Simulation summary

Task: estimate the HISS result for the (10-11) surface of Ir2Cu3 (R-3m, rhombohedral) (6.9 Å thick film).
Answer: average DOS within approximately ±0.2 eV of the Fermi level 0.379 states/eV per atom

Task: estimate the r²SCAN+rVV10 result for BaMnFeP2 (I-4m2, tetragonal).
Answer: average DOS within approximately ±0.2 eV of the Fermi level 0.607 states/eV per atom, spin polarisation near the Fermi level 11.90 % and maximum local spin moment 3.217 μB

Q: What does GGA-PBEsol give for TiWN2 (P3m1, trigonal)?
A: The average DOS within approximately ±0.2 eV of the Fermi level is 0.606 states/eV per atom.

Task: estimate the HSE result for SrRuSn3 (I4mm, tetragonal).
Answer: average DOS within approximately ±0.2 eV of the Fermi level 0.608 states/eV per atom

Task: estimate the HISS+SOC result for the (100) surface of Pd2Al (Pnma, orthorhombic) (5.4 Å thick film).
Answer: average DOS within approximately ±0.2 eV of the Fermi level 0.379 states/eV per atom

Q: What does HSE12s give for the (110) surface of Nb8Ir (I4/mmm, tetragonal) (6.8 Å thick film)?
A: The average DOS within approximately ±0.2 eV of the Fermi level is 0.812 states/eV per atom.

Q: What does optB88-vdW give for ScHfN (P3m1, trigonal)?
A: The average DOS within approximately ±0.2 eV of the Fermi level is 0.739 states/eV per atom and the Fermi-surface average of vF is 2.679 10⁵ m/s.

Task: estimate the HSE result for a thin (110)-oriented layer of Cu4Al (~12 Å thick ({210} of the parent cubic lattice), outermost Cu replaced by Ir).
Answer: average DOS within approximately ±0.2 eV of the Fermi level 0.346 states/eV per atom

Q: What does GGA-PBEsol give for a thin (100)-oriented layer of CaCuAl (~14 Å thick, indexed on the ordered crystal's axes, outermost Cu replaced by Zn)?
A: The average DOS within approximately ±0.2 eV of the Fermi level is 0.571 states/eV per atom.

Task: estimate the r²SCAN result for the (001) surface of Ti3Ni (Cmcm, orthorhombic) (6.1 Å thick film).
Answer: average DOS within approximately ±0.2 eV of the Fermi level 1.526 states/eV per atom

Q: What does GGA-PBEsol give for the (110) surface of CaYAuGe (F-43m) (7.5 Å film) (remark: doubtful)?
A: The average DOS within approximately ±0.2 eV of the Fermi level is 0.259 states/eV per atom.

Q: What does GGA-PBEsol give for the (11-20) surface of MgYRh4Sb2 (R-3m, rhombohedral) (8.9 Å thick film)?
A: The average DOS within approximately ±0.2 eV of the Fermi level is 0.570 states/eV per atom.

Task: estimate the r²SCAN result for the (100) surface of Hf2NbCN2 (I4mm, tetragonal) (9.5 Å thick film).
Answer: average DOS within approximately ±0.2 eV of the Fermi level 0.426 states/eV per atom

Q: What does GGA-PBEsol give for Li2CaGe (Fm-3m, cubic)?
A: The average DOS within approximately ±0.2 eV of the Fermi level is 0.071 states/eV per atom.

Task: estimate the r²SCAN result for HfVS2Se2 (Pm, monoclinic).
Answer: average DOS within approximately ±0.2 eV of the Fermi level 0.301 states/eV per atom, spin polarisation near the Fermi level 69.64 % and maximum local spin moment 1.337 μB

Q: What does DFT-LDA give for the (100) surface of U2Ni2In (P4/mbm, tetragonal) (7.4 Å thick film)?
A: The average DOS within approximately ±0.2 eV of the Fermi level is 2.392 states/eV per atom, the spin polarisation near the Fermi level is 37.54 % and the maximum local spin moment is 2.049 μB.

Task: estimate the r²SCAN+D3(BJ) result for TiVPtSe6 (Cm, monoclinic).
Answer: average DOS within approximately ±0.2 eV of the Fermi level 0.225 states/eV per atom, spin polarisation near the Fermi level 55.53 % and maximum local spin moment 1.374 μB

Q: What does r²SCAN give for a thin (110)-oriented layer of Au3In3Sn2 (~10 Å thick ({110} of the parent tetragonal lattice), outermost In replaced by Sb)?
A: The average DOS within approximately ±0.2 eV of the Fermi level is 0.377 states/eV per atom.

Task: estimate the GGA-PBEsol result for Ta (Im-3m).
Answer: average DOS within approximately ±0.2 eV of the Fermi level 1.334 states/eV per atom and Fermi-surface average of vF 6.030 10⁵ m/s

Q: What does GGA-PBEsol give for the (11-20) surface of MoPd3 (R-3m, rhombohedral) (5.5 Å thick film)?
A: The average DOS within approximately ±0.2 eV of the Fermi level is 0.986 states/eV per atom.

Q: What does GGA-PBEsol give for the (010) surface of Zr6C5O (C2/m, monoclinic) (4.9 Å thick film)?
A: The average DOS within approximately ±0.2 eV of the Fermi level is 0.579 states/eV per atom.

Q: What does HSE give for the (11-20) surface of Ni3AuSn6 (R-3m) (8.5 Å film)?
A: The average DOS within approximately ±0.2 eV of the Fermi level is 0.324 states/eV per atom.

Task: estimate the HSE result for the (010) surface of ScNb2B4 (Immm, orthorhombic) (8.4 Å thick film).
Answer: average DOS within approximately ±0.2 eV of the Fermi level 0.458 states/eV per atom

Q: What does DFT-LDA give for Ag2In3 (P4/mbm, tetragonal) (remark: doubtful)?
A: The average DOS within approximately ±0.2 eV of the Fermi level is 0.377 states/eV per atom.

Q: What does GGA-PBEsol give for the (110) surface of Co (Fm-3m) (8.6 Å film)?
A: The average DOS within approximately ±0.2 eV of the Fermi level is 1.127 states/eV per atom, the spin polarisation near the Fermi level is -72.30 % and the maximum local spin moment is 1.813 μB.

Task: estimate the r²SCAN+D4 result for AgCu8 (R-3, rhombohedral).
Answer: average DOS within approximately ±0.2 eV of the Fermi level 0.285 states/eV per atom

Task: estimate the DFT-LDA result for the (110) surface of TiNi4Al5 (P4/mmm, tetragonal) (8.0 Å thick film).
Answer: average DOS within approximately ±0.2 eV of the Fermi level 0.586 states/eV per atom

Task: estimate the GGA-PBEsol result for the (111) surface of MoZn3 (Pm-3m) (8.8 Å film).
Answer: average DOS within approximately ±0.2 eV of the Fermi level 0.639 states/eV per atom

Q: What does HSE give for the (110) surface of Fe5CoPt4 (Pmmm) (6.5 Å film) (remark: doubtful: the run may have ended in a false, metastable or unconverged electronic or spin state)?
A: The average DOS within approximately ±0.2 eV of the Fermi level is 0.276 states/eV per atom, the spin polarisation near the Fermi level is -11.79 % and the maximum local spin moment is 3.630 μB.

Q: What does HSE give for the (110) surface of Ta8Nb (I4/mmm, tetragonal) (20.9 Å thick film)?
A: The average DOS within approximately ±0.2 eV of the Fermi level is 1.062 states/eV per atom.

Q: What does r²SCAN give for the (110) surface of MoRu2Al (P4/mmm, tetragonal) (6.3 Å thick film)?
A: The average DOS within approximately ±0.2 eV of the Fermi level is 0.828 states/eV per atom.

Task: estimate the GGA-PBEsol result for a (001) film of Co3PtNi2 (about 10 Å thick, with Ru for the outermost Co) (remark: doubtful).
Answer: average DOS within approximately ±0.2 eV of the Fermi level 1.440 states/eV per atom